VNbO4 (space group P2/c), S substituting for O (next to 2 Nb and 1 V), 1 in 16 | r2SCAN meta-GGA | net spin moment of the cell: 8 μB | largest spin moment on one atom: 1.687 μB
SrCaRuH$_{6}$ (space group F$\bar{4}$3m, cubic) | WC | transverse speed of sound in a polycrystal: 3.062 km/s | elastic Debye temperature: 453.3 K
V$_{7}$Mo$_{2}$ (space group C2/m, monoclinic), (100) facet, 4.5 Å film | HSE06 hybrid DFT (remark: doubtful: it includes the strain energy of another functional's geometry) | surface energy: 3.02 J/m²
MoVS$_{3}$Se (space group Pm, monoclinic) | r2SCAN+D3(BJ) | density of states within about 0.4 eV of the Fermi level: 0.507 states/eV per atom
Sc$_{2}$SbS (space group Pnma, orthorhombic), (100) facet, 9.9 Å film | DFT (PBEsol) | surface energy: 1.39 J/m²
Ca4PdAu3Al4Ge4 (space group R3m) | DFT (PBEsol) | volume: 21.0 Å³ per atom
CoAl6Si2 (space group P-62m) | TASK | density of states within about 0.4 eV of the Fermi level: 0.192 states/eV per atom
Ti2BN (space group Cmcm) | HSE06 hybrid DFT | density of states within about 0.2 eV of the Fermi level: 0.258 states/eV per atom
SrSnF$_{6}$ (space group Fm$\bar{3}$m, cubic), (001) facet, 17.5 Å film | r2SCAN+D3(BJ) | ionization potential: 9.52 eV
LuCo$_{3}$B$_{2}$ (space group P6/mmm, hexagonal) | OFR2 | density of states within about 0.4 eV of the Fermi level: 0.600 states/eV per atom
BaTiV2O8 (space group P-3m1), S substituting for O (1-fold site), 1 in 24 | r2SCAN+D3(BJ)-ATM | substitution energy: 2.04 eV
MgNbPt$_{2}$ (space group P4/mmm, tetragonal) | r2SCAN+SOC | density of states within about 0.4 eV of the Fermi level: 0.405 states/eV per atom
Hf$_{2}$NiZnN (space group P4/nmm, tetragonal), (100) facet, 10.2 Å film | HSE06 hybrid DFT | work function: 3.76 eV
KHO (space group P2$_{1}$/c, monoclinic), neutral O vacancy (VO), 24-atom cell | DSH | calculated widest gap near the Fermi level: 7.474 eV | calculated gap between filled and empty levels: 7.474 eV
cadmium metasilicate (CdSiO$_{3}$) (space group R$\bar{3}$, rhombohedral) | MACE-MPA-0 (machine-learned potential) | energy of formation: -2.13 eV per atom [experiment: CdSiO3 (monoclinic, P21/c): formation enthalpy -1189 kJ/mol (298 K)]
Ba$_{5}$Ta$_{4}$O$_{15}$ (space group P$\bar{3}$m1, trigonal) | PBE0 | calculated widest gap near the Fermi level: 5.240 eV | calculated gap between filled and empty levels: 5.240 eV [experiment: optical gap 4.06 eV (undoped)]
Mg$_{4}$AgGa$_{5}$ (space group P4/mmm, tetragonal), (110) facet, 6.3 Å film | r2SCAN+SOC | density of states within about 0.2 eV of the Fermi level: 0.414 states/eV per atom
La3TlC (space group Pm-3m), neutral La vacancy, 35-atom cell, from the pure elements | DFT (PBEsol) | defect formation energy: 2.05 eV
BaMgS$_{2}$ (space group Pnma, orthorhombic), (001) facet, 13.8 Å film | HISS (remark: doubtful: the cell's symmetry or starting geometry may have kept it from a lower structure) | calculated smallest direct gap: 3.618 eV
SrZn$_{2}$Al$_{6}$ (space group P4/mmm, tetragonal), neutral Sr vacancy (VSr), 36-atom cell, from the pure elements | SevenNet-0 (machine-learned potential) | defect formation energy: 2.48 eV
ordered BiSbSe$_{1.5}$Te$_{1.5}$ (space group P2/m, monoclinic) | rVV10 | bulk modulus: 35 GPa
Sn$_{4}$As$_{3}$S (space group Cmmm, orthorhombic), neutral B interstitial (B$_{\mathrm{i}}$), 32-atom cell | v2-sregTM | density of states within about 0.4 eV of the Fermi level: 0.370 states/eV per atom
Ti$_{2}$Nb$_{3}$N$_{5}$ (space group I4/mmm, tetragonal), (110) facet, 8.6 Å film | DFT (PBEsol) | surface energy: 1.37 J/m²
TaMoO$_{4}$ (space group I4$_{1}$md, tetragonal), (110) facet, 7.3 Å film | DFT (PBEsol) | surface energy: 1.40 J/m²
LaIr$_{2}$GeP (space group P4/nmm, tetragonal) | DFT (PBEsol) | volume: 17.3 Å³ per atom
Ni$_{2}$AgSi (space group P4/mmm, tetragonal) | DFT (PBEsol) | energy of formation: -0.32 eV per atom
(001) NaScGe2O6 surface (space group C2/c, no. 15), d_slab = 8.0 Å | MACE-MPA-0 (machine-learned potential) | surface energy: 1.13 J/m²
BaTiO3 (space group Pm), Si substituting for O (next to 1 Ti), 1 in 18 | SevenNet-l3i5 (machine-learned potential) | substitution energy: 8.36 eV
CoPt$_{7}$ (space group Fm$\bar{3}$m, cubic), Ir-on-Co substitution (IrCo), 1 in 4 | HSE06 hybrid DFT (remark: doubtful: it includes the strain energy of another functional's geometry) | substitution energy: 2.25 eV
Ca$_{2}$MgZnN (space group P4/mmm, tetragonal) | DFT-LDA (remark: doubtful: the cell and its end members may not have kept one structure) | energy of mixing from Ca3ZnN and Mg3ZnN in the Pm-3m structure: -8.571 meV/atom
La$_{2}$Pd$_{2}$In (space group P4/mbm, tetragonal), (100) facet, 3.9 Å film | r2SCAN+SOC (remark: doubtful: it includes the strain energy of another functional's geometry) | surface energy: 1.15 J/m²
Y$_{6}$Pt$_{13}$Ga$_{4}$ (space group Im$\bar{3}$m, cubic), Ni-on-Pt substitution (NiPt) (next to 6 Y), 1 in 26 | r2SCAN meta-GGA | density of states within about 0.4 eV of the Fermi level: 0.363 states/eV per atom